First-principles data

CoCuAl (11-20) in P3m1, trigonal, 4.0 Å thick film by MACE-MPA-0 (machine-learned potential) => surface formation energy 1.6 J/m^2
vacancy-ordered double perovskite Cs2MoCl6 in Fm-3m, (111) surface, 18.4 Å film by GGA-PBE => average distance from each atom to its closest neighbor 2.691 Å, slab thickness between the outermost nuclei 15.03 Å, minimum interatomic distance 2.392 Å